DFT results

Be63La4Si4 [P-6, hexagonal]
functional: DFT-r2SCAN
net magnetization: 0.00 μ_B/atom

MoCr2O6 [Pbcn, orthorhombic]
functional: r²SCAN+U
remark: the magnetic order is undecided
net magnetization: 0.67 μ_B/atom

Ti3Zr4Ge2C6 [P63/mmc, hexagonal]
functional: DFT-r2SCAN
net magnetization: 0.00 μ_B/atom

Ca7CuZn8O16 [Pmn21]
functional: DFT-PBEsol
net magnetization: 0.00 μ_B/atom

Na7CuGa8Si16O48 [C2]
functional: DFT-r2SCAN
net magnetization: 0.00 μ_B/atom

Hf5Sc18LaN24 [P-3m1, trigonal]
functional: DFT-r2SCAN
net magnetization: 0.00 μ_B/atom

KTe4 [P21/c]
functional: r²SCAN+rVV10
net magnetization: 0.00 μ_B/atom

Mg26SiTe27 [R3m, rhombohedral]
functional: DFT-r2SCAN
net magnetization: 0.00 μ_B/atom

WO3 (tungsten(VI) oxide) [Pna21, orthorhombic]
functional: r²SCAN+U
net magnetization: 0.00 μ_B/atom

AlZn5 [P63/mmc, hexagonal]
functional: r²SCAN+rVV10
net magnetization: 0.00 μ_B/atom

In4Ni4LaBa [P2/m, monoclinic]
functional: DFT-PBEsol
net magnetization: 0.00 μ_B/atom

PtIr3P2 [I41md, tetragonal]
functional: DFT-PBEsol
net magnetization: 0.00 μ_B/atom